H2CdGeO4 (Pm) was studied in r²SCAN, where its m_e* equals 0.27 m_e.
Within PW91, TaAg (Cmmm) is found to have a density of states N(E) averaged over approximately E_F ± 0.2 eV of 0.688 states/eV per atom and an average Fermi velocity of 5.585 10⁵ m/s.
Within GGA-PBE, Nb2CN (Fd-3m) is found to have a density of 7.927 g/cm^3, a mean nearest-neighbour (NN) spacing of 2.207 Å and a lattice parameter a of 8.921 Å.
CdZnTe2 (P3m1) (+1.6% uniaxial strain along [1-100], other dimensions held) was studied in SevenNet-l3i5 (machine-learned potential), where its elastic strain energy equals 1.442 meV per atom and its uniaxial stress σ (positive in tension) equals 0.868 GPa.
TiCoPtCu (Pmmm) was studied in GGA-PBEsol, where its volume equals 12.7 Å3/atom.
Within r²SCAN, Cu3BiPAs2 (P-6m2) is found to have a ΔE_f of 0.55 eV/atom.
SnGeSi4O12 (C2) (-1.6% biaxial strain in the (001) plane) was studied in HSE06@PBE, where its calculated E_g equals 5.60 eV.
Within r2SCAN+rVV10, an isolated sheet of VGe2As (+1% biaxial strain in its plane) is found to have a density of states N(E) averaged over approximately E_F ± 0.2 eV of 0.399 states/eV per atom.